Calculated properties

Formula & Symmetry & System & Theory & Remark & Mean electron mass [m_e] & experiment \\
\hline
cubic perovskite BaTiO$_3$ & - & -0.5% uniaxial strain along [110] & r2SCAN & - & 0.64 & unstrained BaTiO3 (P4mm): electron mass = 6.5 m_e \\
alpha-Zn$_3$P$_2$ & P4$_2$/nmc, no. 137 & - & PBE & - & 0.15 & - \\
MgSnO$_2$ & P4mm, no. 99 & - & r2SCAN+D3(BJ) & - & 1.17 & - \\
Pb$_2$ZrSnO$_6$ & Amm2, no. 38 & - & PBE & - & 0.33 & - \\
Hf2ZrS3Se3 & P3m1 & +0.75% biaxial strain in the (0001) plane & rev-vdW-DF2 & doubtful: the gap is so narrow that the bands may be inverted & 0.46 & - \\
MgCdGeSiO$_6$ & R3, no. 146 & - & mBJ & - & 0.39 & - \\
WMoS2Se2 & P-6m2 & - & r2SCAN & - & 0.63 & - \\
Ge$_2$Si$_3$ & C2/m, no. 12 & +1% biaxial strain in the (001) plane & GFN1-xTB (tight binding) & doubtful: the gap is so narrow that the bands may be inverted & 0.29 & - \\